[HSE06] trigonal Cd2Pb3SnS6 [P3m1, no. 156], at the lattice parameters of Mg2Pb3SnS6: calculated minimum direct energy gap = 0.821 eV
[HSE06] Mg2HgZnS4 [Cm], -3% biaxial strain in the (010) plane: calculated minimum direct energy gap = 2.517 eV, median photon energy of the optical transitions = 7.573 eV, strain energy per atom = 13.43 meV per atom, average in-plane stress (tensile positive) = -3.063 GPa
[GW (G0W0 from HSE06)] tetragonal Ba2AgLiTe2F2 [P-4m2, no. 115], shear strain of +4.5% between the [001] and [100] directions: calculated minimum direct energy gap = 3.501 eV, median photon energy of the optical transitions = 6.427 eV
[CAM-B3LYP] rhombohedral AgI3 [R-3m, no. 166]: calculated minimum direct energy gap = 3.471 eV
[GW (G0W0 from r2SCAN)] rhombohedral ScInB2O6 [R-3, no. 148]: calculated minimum direct energy gap = 6.777 eV
[HSE06] MgAl2O4 spinel [Fd-3m], -1% biaxial strain in the (110) plane: calculated minimum direct energy gap = 7.287 eV, harmonic average of the effective mass of holes over crystal directions = 1.976 m₀, strain energy per atom = 2.673 meV per atom, average in-plane stress (tensile positive) = -4.293 GPa
[HSE06] tetragonal LaCuF4 [P4/mmm, no. 123]: calculated minimum direct energy gap = 3.166 eV
[HSE06+D3] monoclinic Sr2SOCl2 [C2, no. 5]: calculated minimum direct energy gap = 3.869 eV
[r2SCANh] tetragonal ordered Mg0.5Zn0.5Ge0.5Si0.5As2 [I-4, no. 82]: calculated minimum direct energy gap = 1.806 eV
[DD-r2SCANH+SOC] CF2OS [P21/c]: calculated minimum direct energy gap = 7.116 eV
[MGGAC] monoclinic Ag2CdSiS2Se2 [C2, no. 5]: calculated minimum direct energy gap = 1.754 eV
[HSE06] WO3 [P-421m], -0.8% uniaxial strain along [001]: calculated minimum direct energy gap = 2.584 eV; vs measured: unstrained WO3 (P21/c): smallest direct gap = 3.5 eV (direct optical gap, photoelectrochemical)
[HSE06+D3(BJ)] monoclinic C16F8I2 [P21/c, no. 14], pressure: 4 GPa: calculated minimum direct energy gap = 2.682 eV, harmonic average of the effective mass of holes over crystal directions = 1.935 m₀
[r²SCAN] Cd4SnSiO8 [P2/m], at 1.5 GPa: calculated minimum direct energy gap = 1.357 eV
[HSE06] Ge5SSe3Te [I4mm]: calculated minimum direct energy gap = 0.693 eV
[B3LYP] K3NaAu2As2 [Pm], at 4 GPa: calculated minimum direct energy gap = 1.976 eV